First-principles data

- interface of Hg$_{0.5}$Cd$_{0.5}$S$_{0.3125}$Te$_{0.6875}$ with Hg$_{0.375}$Cd$_{0.625}$Se$_{0.625}$Te$_{0.375}$, strained to CdTe (001): HSE06 + spin-orbit coupling conduction-band offset (Hg$_{0.375}$Cd$_{0.625}$Se$_{0.625}$Te$_{0.375}$ minus Hg$_{0.5}$Cd$_{0.5}$S$_{0.3125}$Te$_{0.6875}$) -0.0855 eV, valence-band offset (Hg$_{0.5}$Cd$_{0.5}$S$_{0.3125}$Te$_{0.6875}$ minus Hg$_{0.375}$Cd$_{0.625}$Se$_{0.625}$Te$_{0.375}$) 0.162 eV, calculated band gap of Hg$_{0.5}$Cd$_{0.5}$S$_{0.3125}$Te$_{0.6875}$ 0.316 eV, calculated band gap of Hg$_{0.375}$Cd$_{0.625}$Se$_{0.625}$Te$_{0.375}$ 0.393 eV
- P63mc AlN(11-20) on Pnma SrCO3(101): r2SCAN+rVV10 work of separation 1.06 J/m^2, smallest cross-interface atomic separation 1.93 Å, interfacial dipole shift 2.15 eV
- NiSi(001) (Pnma) with a TaC(100) (Fm$\bar{3}$m) overlayer, fit 2: r2SCAN+rVV10 work of separation 2.23 J/m^2, smallest cross-interface atomic separation 1.89 Å, CPD -0.880 eV
- HfRe3CoIr3 (P-6m2): r2SCAN magnetic moment per atom 0.0 Bohr magnetons per atom
- Fm-3m NaCl(100) on Aem2 Bi2TeO5(100): r2SCAN+rVV10 with HSE06 band edges valence-band offset (NaCl minus Bi$_{2}$TeO$_{5}$) -1.08 eV, conduction-band offset (NaCl minus Bi$_{2}$TeO$_{5}$) 2.52 eV
- Fm-3m LiI(100) on Imma Zn2SnO4(001) [spinel (100)]: r2SCAN+rVV10 with HSE06 band edges valence-band offset (LiI minus Zn$_{2}$SnO$_{4}$) 1.83 eV, conduction-band offset (LiI minus Zn$_{2}$SnO$_{4}$) 3.98 eV
- interface of In$_{0.375}$Ga$_{0.625}$As$_{0.875}$Sb$_{0.125}$ with In$_{0.0625}$Al$_{0.5625}$Ga$_{0.375}$As$_{0.4375}$Sb$_{0.5625}$, strained to InP (001): HSE06 + spin-orbit coupling conduction-band offset (In$_{0.0625}$Al$_{0.5625}$Ga$_{0.375}$As$_{0.4375}$Sb$_{0.5625}$ minus In$_{0.375}$Ga$_{0.625}$As$_{0.875}$Sb$_{0.125}$) 0.957 eV, valence-band offset (In$_{0.375}$Ga$_{0.625}$As$_{0.875}$Sb$_{0.125}$ minus In$_{0.0625}$Al$_{0.5625}$Ga$_{0.375}$As$_{0.4375}$Sb$_{0.5625}$) -0.0634 eV, calculated band gap of In$_{0.375}$Ga$_{0.625}$As$_{0.875}$Sb$_{0.125}$ 0.502 eV, calculated band gap of In$_{0.0625}$Al$_{0.5625}$Ga$_{0.375}$As$_{0.4375}$Sb$_{0.5625}$ 1.40 eV
- rock-salt thorium monocarbide: r2SCAN+rVV10 formation enthalpy -0.4 eV/atom; vs experiment: formation enthalpy = -29.6 kcal/mol (298.15 K, combustion calorimetry)
- interface of PbTiO$_{3}$ with CaSn$_{x}$Ge$_{1-x}$O$_{3}$ (x = 0.5), strained to LaAl$_{0.5}$Ga$_{0.5}$O$_{3}$ (001): a dielectric-dependent hybrid + spin-orbit coupling valence-band offset (PbTiO$_{3}$ minus CaSn$_{0.5}$Ge$_{0.5}$O$_{3}$) 1.97 eV, calculated band gap of PbTiO$_{3}$ 2.24 eV, calculated band gap of CaSn$_{0.5}$Ge$_{0.5}$O$_{3}$ 4.90 eV
- Ge(110) (Fd$\bar{3}$m)/IrP$_{3}$(110) (Im$\bar{3}$) interface, fit 2: r2SCAN+rVV10 with HSE06 band edges valence-band offset (Ge minus IrP$_{3}$) -0.550 eV, conduction-band offset (Ge minus IrP$_{3}$) -0.574 eV
- W2O5 (C2/c): r2SCAN V/N 12 Å³/atom
- LiF(100) (Fm$\bar{3}$m)/Sr$_{2}$NBr(0001) (R$\bar{3}$m) interface: r2SCAN+rVV10 with HSE06 band edges valence-band offset (LiF minus Sr$_{2}$NBr) -3.35 eV, conduction-band offset (LiF minus Sr$_{2}$NBr) 5.62 eV